r²SCAN+rVV10 predicts that CsMn$_2$SbBr$_2$ [#111] (remark: the magnetic order is undecided) has a net magnetization of 0.1 μB per atom. r²SCAN+U predicts that NiCoV2O7 [Cc] has a net magnetization of 0.0 μB per atom. r²SCAN+rVV10 predicts that Ge$_2$WO$_7$ [#14] has a net magnetization of 0.0 μB per atom. DFT (r2SCAN) gives V2RuAg [P4/mmm] a net magnetization of 0.0 μB per atom. DFT (r2SCAN) predicts that Ti$_9$PbSi$_2$C$_6$ [#193] has a net magnetization of 0.0 μB per atom. r²SCAN+rVV10 predicts that Ba$_2$Sr$_2$Ag$_2$PbBi$_2$Te$_6$ [#166] has a net magnetization of 0.0 μB per atom. DFT (r2SCAN) predicts that Mn$_2$IrGe [#123] has a net magnetization of 0.0 μB per atom. DFT (r2SCAN) gives TiRhCu<sub>2</sub>O<sub>6</sub> [Pnnm] a net magnetization of 0.0 μB per atom. DFT (r2SCAN) gives Cu$_2$ScAlO$_4$ [#194] a net magnetization of 0.0 μB per atom. r²SCAN+rVV10 gives Sn$_3$SbAs [#166] a net magnetization of 0.0 μB per atom. DFT (r2SCAN) gives Ta$_9$N$_8$ [#187] a net magnetization of 0.0 μB per atom. r²SCAN+rVV10 predicts that CsYMo2O8 [Pccm] has a net magnetization of 0.0 μB per atom. DFT (r2SCAN) gives SrMg$_2$O$_3$ [#59] a net magnetization of 0.0 μB per atom. DFT (r2SCAN) predicts that Sc3Pt4In [Pmma] has a net magnetization of 0.0 μB per atom. optB86b-vdW gives KBiTe [#164] a net magnetization of 0.0 μB per atom. DFT (r2SCAN) predicts that Sr$_2$CaH$_6$ [#189] has a net magnetization of 0.0 μB per atom. r²SCAN+rVV10 predicts that Ag$_2$NbO$_3$ [#28] has a net magnetization of 0.0 μB per atom. r²SCAN+U gives SrNi$_2$O$_4$ [#11] a net magnetization of 0.0 μB per atom. DFT (PBEsol) predicts that Cr$_6$PdGa$_4$ [#123] has a net magnetization of 0.0 μB per atom. DFT (r2SCAN) predicts that CaSeO4 [Cmcm] has a net magnetization of 0.0 μB per atom. r²SCAN+rVV10 predicts that LiNbO3-type ZnSnO3 [R3c] has a net magnetization of 0.0 μB per atom. r²SCAN+rVV10 predicts that ZnGa$_2$As$_2$ [#194] has a net magnetization of 0.0 μB per atom. DFT (r2SCAN) gives CoMnBO$_5$ [#14] a net magnetization of 0.0 μB per atom. DFT (r2SCAN) gives Sr$_3$CoNbN$_4$ [#2] a net magnetization of 0.0 μB per atom. DFT (r2SCAN) gives Ti$_2$VCN$_2$ [#139] a net magnetization of 0.0 μB per atom. r²SCAN+U predicts that MnFeGa$_2$Rh$_4$O$_{12}$ [#1] (remark: the magnetic order is undecided) has a net magnetization of 0.1 μB per atom. r²SCAN+U gives Li$_9$Al$_{13}$Cr$_6$O$_{30}$ [#10] a net magnetization of 0.4 μB per atom. r²SCAN+rVV10 predicts that SnMo$_2$Se$_5$ [#4] has a net magnetization of 0.0 μB per atom. DFT (r2SCAN) gives Fe$_2$CoPt [#123] a net magnetization of 0.0 μB per atom. r²SCAN+rVV10 gives FeCoRhSbAs4 [P63mc] a net magnetization of 0.0 μB per atom. r²SCAN+rVV10 predicts that Sn$_2$VO$_3$(BO$_3$) [#7] (remark: the magnetic order is undecided) has a net magnetization of 0.2 μB per atom. DFT (r2SCAN) predicts that GeS [#186] has a net magnetization of 0.0 μB per atom.